Compound & Symmetry & Method & Energy of formation [eV per atom] \\
\hline
Pt3TiSi6 & P3m1, no. 156 & DFT (PBEsol) & -0.54 \\